Simulation summary

GaIn₃SSeTe₂ [Cm]
functional: HSE06+D3(BJ)
formation energy from the elements: -0.5 eV atom⁻¹

NbO₁₀TaV₂ [Amm2]
functional: DFT (PBEsol)
formation energy from the elements: -2.5 eV atom⁻¹

GaInMg₆Sr [P4mm]
functional: BLYP
formation energy from the elements: -0.2 eV atom⁻¹

Cs3RbAu2AsP [Pm]
functional: DFT (r2SCAN)
formation energy from the elements: -0.6 eV atom⁻¹

Na₂RbSc₃Te₆ [Cm]
functional: DFT (PBEsol)
formation energy from the elements: -1.2 eV atom⁻¹

RuTaZr [I4mm]
functional: DFT (r2SCAN)
formation energy from the elements: -0.4 eV atom⁻¹

As₄BaCa₃P₄ [Cm]
functional: BEEF-vdW
formation energy from the elements: -0.7 eV atom⁻¹

BaSr2CaSeS3 [Pm]
functional: DFT (r2SCAN)
formation energy from the elements: -2.4 eV atom⁻¹